Computed values

Compound & Space group & System & Theory & Remark & Result \\
\hline
monoclinic MoWB$_8$ & C2/m, No. 12 & - & PET-MAD-S 1.6 (machine-learned potential) & - & mean atomic volume 8 Å3/atom \\
tetragonal CrFe$_4$B$_2$Si & I4/mcm, No. 140 & - & MACE-MPA-0 (machine-learned potential) & - & mean atomic volume 10 Å3/atom \\
rhombohedral ScLuO$_3$ & R-3c, No. 167 & - & GGA-PBEsol & doubtful & computed minimum vertical band gap 3.459 eV \\
rhombohedral Ga$_4$TeSe$_2$S & R3m, No. 160 & +2.4% biaxial strain in the (0001) plane & CHGNet 0.3.0+D3(BJ) (machine-learned potential) & - & mean atomic volume 25 Å3/atom \\